Computed values

Calculations on SbGaS3 (space group R3c) (at 0.5 GPa) with DFT (PBE) yield a harmonic average of the effective mass of holes over crystal directions of 0.451 m_0.

Calculations on NaScZr2O6 (space group Amm2) with DFT (PBE) yield a harmonic average of the effective mass of holes over crystal directions of 1.857 m_0.

Calculations on SnGeSi$_2$O$_8$ (space group No. 35) with rSCAN yield a harmonic average of the effective mass of holes over crystal directions of 1.415 m_0.

With DFT (PBEsol), we obtain for Al$_4$PAs$_2$Sb (space group No. 25) (+1% biaxial strain parallel to (001)) a harmonic average of the effective mass of holes over crystal directions of 0.362 m_0, a strain energy of 1.454 meV atom⁻¹ and a mean in-plane stress (negative in compression) of 0.997 GPa.

Calculations on Pb4SnTe5 (space group C2/m) with PW91 (remark: doubtful) yield a harmonic average of the effective mass of holes over crystal directions of 0.087 m_0.

Calculations on HfZr3O8 (space group C222) (+1.5% biaxial strain in the (100) plane) with DFT (PBE) (remark: doubtful) yield a harmonic average of the effective mass of holes over crystal directions of 2.165 m_0.

Calculations on SiO2 (space group P6222) (-2.4% biaxial strain in the (0001) plane) with DFT (PBE) (remark: doubtful: the differences between the cells may be largely numerical noise or rounding) yield a harmonic average of the effective mass of holes over crystal directions of 2.224 m_0.

Calculations on B$_6$PN$_5$ (space group No. 157) with DFT (PBE) yield a harmonic average of the effective mass of holes over crystal directions of 0.664 m_0.

With DFT (PBE), we obtain for InGa2Al5N8 (space group P-42m) (remark: doubtful) a harmonic average of the effective mass of holes over crystal directions of 0.559 m_0.

With vdW-DF, we obtain for Ga$_2$ScBN$_4$ (space group No. 6) (remark: doubtful) a harmonic average of the effective mass of holes over crystal directions of 0.833 m_0.

Calculations on RbLiTa2O6 (space group Fm-3m) with DFT (LDA) (remark: doubtful) yield a harmonic average of the effective mass of holes over crystal directions of 1.510 m_0.

Calculations on SnO (space group No. 31) (under uniaxial strain of +2% in the [001] direction, other dimensions fixed) with rSCAN yield a harmonic average of the effective mass of holes over crystal directions of 0.836 m_0.

Calculations on MgZnO$_2$ (space group No. 156) (+0.8% uniaxial strain parallel to [0001]) with PBE+D3 yield a harmonic average of the effective mass of holes over crystal directions of 0.979 m_0.

With r2SCAN+D3(BJ), we obtain for orthorhombic SiSe$_2$ (+1.5% biaxial strain parallel to (001)) a harmonic average of the effective mass of holes over crystal directions of 1.401 m_0, a strain energy of 0.783 meV atom⁻¹ and a mean in-plane stress (negative in compression) of 0.339 GPa.

Calculations on cubic BaCl$_2$ (under uniaxial strain of +1.5% in the [001] direction, other dimensions fixed) with GLLB-SC yield a harmonic average of the effective mass of holes over crystal directions of 1.336 m_0.

With DFT (LDA), we obtain for SI2 (space group P42/mnm) a harmonic average of the effective mass of holes over crystal directions of 0.333 m_0.

With DFT (PBE), we obtain for Zn$_2$MgBr$_6$ (space group No. 164) (remark: doubtful) a harmonic average of the effective mass of holes over crystal directions of 1.096 m_0.

Calculations on ScAl5N6 (space group R3) with GLLB-SC yield a harmonic average of the effective mass of holes over crystal directions of 0.870 m_0.

With AM05, we obtain for LuTlTe$_2$ (space group No. 140) (remark: doubtful) a harmonic average of the effective mass of holes over crystal directions of 0.430 m_0.

With DFT (PBEsol), we obtain for Y$_4$InN$_5$ (space group No. 166) a harmonic average of the effective mass of holes over crystal directions of 0.444 m_0.

Calculations on InGa$_2$Al$_2$P$_5$ (space group No. 44) with DFT (LDA) yield a harmonic average of the effective mass of holes over crystal directions of 0.388 m_0.

With DFT (LDA), we obtain for ScAlO3 (space group C2/m) a harmonic average of the effective mass of holes over crystal directions of 2.041 m_0.

Calculations on TiO$_2$ (space group No. 154) with GFN1-xTB (tight binding) (remark: doubtful) yield a harmonic average of the effective mass of holes over crystal directions of 2.618 m_0. As measured, TiO2 (anatase, I41/amd) has a hole mass of 0.8 m_e.

With DFT (r2SCAN), we obtain for Mg$_2$PCl (space group No. 187) (remark: doubtful) a harmonic average of the effective mass of holes over crystal directions of 0.709 m_0.

Calculations on SnSi$_3$C$_4$ (space group No. 25) with DFT (PBEsol) yield a harmonic average of the effective mass of holes over crystal directions of 0.612 m_0, a VRH shear modulus G of 150.3 GPa, a VRH-averaged elastic modulus E of 359.4 GPa, a Poisson's ratio from the Hill-averaged bulk and shear moduli of 0.195 and a calculated Vickers hardness (empirical relation) of 22.70 GPa.

Calculations on C3Si2 (space group R3m) (+0.5% biaxial strain in the (0001) plane) with DFT (PBEsol) (remark: doubtful: the gap is so narrow that the bands may be inverted) yield a harmonic average of the effective mass of holes over crystal directions of 0.632 m_0.

Calculations on Pb$_2$TiSnO$_6$ (space group No. 107) (+1.6% (001) biaxial strain, out-of-plane dimension fixed) with DFT (PBEsol) yield a harmonic average of the effective mass of holes over crystal directions of 0.682 m_0, a strain energy of 6.453 meV atom⁻¹ and a mean in-plane stress (negative in compression) of 5.200 GPa.

Calculations on MgZnSi$_2$O$_6$ (space group No. 8) (in the MgZnGe$_2$O$_6$ lattice) with DFT (PBEsol) (remark: doubtful) yield a harmonic average of the effective mass of holes over crystal directions of 6.400 m_0.

With optB88-vdW, we obtain for SnHfO$_3$ (space group No. 148) (-4.5% biaxial strain parallel to (0001)) a harmonic average of the effective mass of holes over crystal directions of 0.553 m_0, a strain energy of 47.97 meV atom⁻¹ and a mean in-plane stress (negative in compression) of -9.941 GPa.

Calculations on InBAlN$_3$ (space group No. 156) with DFT (r2SCAN) yield a harmonic average of the effective mass of holes over crystal directions of 0.634 m_0.

Calculations on ScInN$_2$ (space group No. 166) with DFT (r2SCAN) yield a harmonic average of the effective mass of holes over crystal directions of 0.430 m_0.

With DFT (r2SCAN), we obtain for ZrGeSiO6 (space group P2) (at 10 GPa) (remark: doubtful) a harmonic average of the effective mass of holes over crystal directions of 2.527 m_0.